Simulation summary

According to Hartree-Fock, chalcopyrite BeSiAs₂ has a theoretical band-gap energy of 7.06 eV.
According to GW (G₀W₀@HSE06), Pb₃ZnSTe₃ (R3m) has a theoretical band-gap energy of 1.45 eV.
At the OFR2 level, La₅YAu₄Cd₂ (I4mm) shows a theoretical band-gap energy of 0.00 eV.
According to evGW@r2SCAN, In₄Al₃P₆Sb (Cm) ([001]–[010] shear strain: +3%) has a theoretical band-gap energy of 1.98 eV.
At the HSE06+D3(BJ) level, LiS8 (P-1) shows a theoretical band-gap energy of 0.00 eV.
According to B3LYP, SnGe2SiO8 (C2/m) has a theoretical band-gap energy of 3.93 eV.
According to MS2, Nb2Ni (P63/mmc) has a theoretical band-gap energy of 0.00 eV.
At the N12-SX level, TeSeO₆ (R3̄) shows a theoretical band-gap energy of 2.64 eV.
According to rMS-RPBEl, CsKZnO₂ (I4mm) has a theoretical band-gap energy of 2.39 eV.
At the HSEsol level, HfS₂ (Fd3̄m) shows a theoretical band-gap energy of 1.29 eV. Experimentally, HfS2 (C6) has a band gap of 1.96 eV (indirect).
According to r2SCANh, Sb8Te5S7 (Pm) has a theoretical band-gap energy of 1.05 eV.
According to PBEsol+D3(BJ), ordered BBr₀.₅I₂.₅ (Pm) (at 2 gigapascals) has a theoretical band-gap energy of 1.96 eV.